Ba2Ag3In (#8)
functional: r²SCAN
average net Bader charge per Ba atom: 1.19 e
average net Bader charge per Ag atom: -0.66 e
average net Bader charge per In atom: -0.41 e

Ca8Bi5Sb (I-4)
functional: r²SCAN+rVV10
ω_p: 1.92 eV
root-mean-square Fermi velocity: 2.49 ×10⁵ m/s
figure of merit ρ_0λ: 38.0 ×10⁻¹⁶ Ω m²
lowest plasma frequency ω_p: 1.87 eV
largest principal value of ω_p: 1.94 eV
ρ × λ (best axis): 36.9 ×10⁻¹⁶ Ω m²